1. Zn5SSe3Te (Imm2): DFT-PBEsol lowest optical phonon at the zone centre (negative if imaginary) 45.09 cm⁻¹
2. Cu2PdPt (C2/m): SevenNet-l3i5 (machine-learned potential) lowest optical phonon at the zone centre (negative if imaginary) 95.17 cm⁻¹
3. MnFe3 (Cmmm): PET-OMat-S (machine-learned potential) lowest optical phonon at the zone centre (negative if imaginary) 103.6 cm⁻¹
4. GaZrH3 (Cmcm): SevenNet-0 (machine-learned potential) lowest optical phonon at the zone centre (negative if imaginary) -228.3 cm⁻¹
5. ordered MoAs0.5P0.5 (Pmn21): MACE-MPA-0 (machine-learned potential) lowest optical phonon at the zone centre (negative if imaginary) 121.3 cm⁻¹
6. HfTiN (Cmmm): DFT-PBEsol lowest optical phonon at the zone centre (negative if imaginary) 59.55 cm⁻¹
7. Ti3CN2 (C2/m): PET-MAD-S 1.6 (machine-learned potential) lowest optical phonon at the zone centre (negative if imaginary) 212.3 cm⁻¹
8. NbTa2C3 (Immm): PET-OMAD-S (machine-learned potential) lowest optical phonon at the zone centre (negative if imaginary) 90.91 cm⁻¹
9. GeBiSbSe4 (R3m): DFT (LDA) lowest optical phonon at the zone centre (negative if imaginary) 47.28 cm⁻¹
10. NiCoFe (I4mm): PET-OMat-S (machine-learned potential) lowest optical phonon at the zone centre (negative if imaginary) 146.1 cm⁻¹
11. Ag2CuSn (Pmn21): MACE-MPA-0 (machine-learned potential) lowest optical phonon at the zone centre (negative if imaginary) 57.99 cm⁻¹
12. ordered RuGe0.5Si0.5 (P21): DFT-PBE lowest optical phonon at the zone centre (negative if imaginary) 130.9 cm⁻¹
13. ordered In0.8Al0.2P (R3m): DFT-PBEsol lowest optical phonon at the zone centre (negative if imaginary) 39.54 cm⁻¹
14. AlGa2As3 (Cmc21): PET-OMAD-S (machine-learned potential) lowest optical phonon at the zone centre (negative if imaginary) 49.05 cm⁻¹
15. InGa2As2Sb (P3m1): PET-MAD-S 1.6+D3(BJ) (machine-learned potential) lowest optical phonon at the zone centre (negative if imaginary) 38.04 cm⁻¹
16. ordered Cs0.5K0.5Br (R-3m): PET-MAD-S 1.6+D3(BJ) (machine-learned potential) lowest optical phonon at the zone centre (negative if imaginary) 63.20 cm⁻¹
17. Fe6Mn (C2/m): MEAM (force field) lowest optical phonon at the zone centre (negative if imaginary) 155.3 cm⁻¹
18. ReMo2NbS8 (Pm): PET-MAD-S 1.6+D3(BJ) (machine-learned potential) lowest optical phonon at the zone centre (negative if imaginary) 85.94 cm⁻¹
19. AlRu2Ta (P4/mmm): MACE-MPA-0 (machine-learned potential) lowest optical phonon at the zone centre (negative if imaginary) 136.3 cm⁻¹
20. In2CS (P3m1): MACE-MPA-0 (machine-learned potential) lowest optical phonon at the zone centre (negative if imaginary) 50.54 cm⁻¹
21. ordered Ta0.5Nb0.5P2 (Cm): PET-OMat-S (machine-learned potential) lowest optical phonon at the zone centre (negative if imaginary) 139.4 cm⁻¹
22. CuFe (P4/mmm): DFT-PBE lowest optical phonon at the zone centre (negative if imaginary) 199.7 cm⁻¹
23. InAl2P2As (P3m1): DFT-PBEsol lowest optical phonon at the zone centre (negative if imaginary) 53.32 cm⁻¹
24. NiFe2Mn (Pmmm): MEAM (force field) lowest optical phonon at the zone centre (negative if imaginary) 37.36 cm⁻¹
25. ordered Ta0.5Nb0.5N (P-6m2): PET-MAD-S 1.6 (machine-learned potential) lowest optical phonon at the zone centre (negative if imaginary) 152.1 cm⁻¹
26. AgPdRb2F6 (I4/mmm): DFT-PBEsol lowest optical phonon at the zone centre (negative if imaginary) 44.73 cm⁻¹
27. Al2Ga2SiO8 (C2/m): DFT-PBE lowest optical phonon at the zone centre (negative if imaginary) 106.6 cm⁻¹
28. Al4PtCoRu2 (P4/mmm): DFT-PBEsol lowest optical phonon at the zone centre (negative if imaginary) 84.98 cm⁻¹
29. RePtS2Te2 (Imm2): PET-MAD-S 1.6 (machine-learned potential) lowest optical phonon at the zone centre (negative if imaginary) 45.56 cm⁻¹
30. MoW2Si6 (C222): MACE-MPA-0+D3(BJ) (machine-learned potential) lowest optical phonon at the zone centre (negative if imaginary) 134.7 cm⁻¹
31. Fe2PtNi (Pmmm): EAM (force field) lowest optical phonon at the zone centre (negative if imaginary) 92.78 cm⁻¹
32. vanadyl arsenate (Pmn21): MACE-MPA-0+D3(BJ) (machine-learned potential) lowest optical phonon at the zone centre (negative if imaginary) 60.59 cm⁻¹